Crystal  System  Method  Ionisation energy [eV]
InGaAlAs3  (100) film, about 8 Å thick ({100} on the underlying tetragonal axes), with P for the outermost As  HSE06@PBE  5.6